DFT results

According to PBEsol, monoclinic As2 Pd3 Se2 in C2/m (+1.8% shear, axes [010] and [001]) has a calculated band gap E_g of 0.00 eV.
According to LDA, tetragonal Ru2 Ta1 V1 in P4/mmm ((001) biaxial strain, ε = -2.25%) has a calculated band gap E_g of 0.00 eV.
According to r²SCAN+D3(BJ)-ATM, trigonal In2 S1 Se1 in P3m1 (P3m1 ordering, 33% unlike pairs) has a calculated band gap E_g of 0.99 eV.
At the HSEsol level, tetragonal lead titanate shows a calculated band gap E_g of 3.14 eV.